DFT results

Q: What does DFT (PBE) give for Ga3AlP3As (Amm2) (+2.4% axial strain along [100] at fixed cross-section)?
A: The strain energy is 5.219 meV atom⁻¹ and the uniaxial stress σ (positive in tension) is 3.261 GPa.